Simulation summary

Ba2SrFeN3 (barium strontium iron nitride) (P21/m, monoclinic) was studied in r²SCAN, where its computed band gap equals 0.16 eV.
Within r2SCAN+rVV10, Sn2O4Se (P-3m1, trigonal) (remark: the magnetic order is undecided) is found to have a largest atomic moment of 0.37 μB, a magnetisation of 0.05 T, a size of the spin polarisation at Fermi level of 52 % and a lead of parallel spins over the best other order of 0.0 meV per magnetic atom.